trigonal Hg3Zn3Te5Se in P31m | PBE0 (remark: doubtful: it includes the strain energy of another functional's geometry) | enthalpy of mixing ΔH_mix from the P3m1 end members HgZnSe2 and HgZnTe2: 9.963 meV/atom
Hg3Zn3TeSe5 in P31m | PBE0 (remark: doubtful: it includes the strain energy of another functional's geometry) | enthalpy of mixing ΔH_mix from the P3m1 end members HgZnSe2 and HgZnTe2: -0.328 meV/atom